DFT results

Task: estimate the DFT (PBEsol) result for ordered SnAs0.25P0.75 in Pm-3m (remark: without LO-TO splitting).
Answer: top zone-centre optical mode 221 cm^-1

Task: estimate the rVV10 result for CH3N3O2Se in P-1 (-0.8% biaxial strain in the (010) plane).
Answer: atomic volume 11.7 Å³ per atom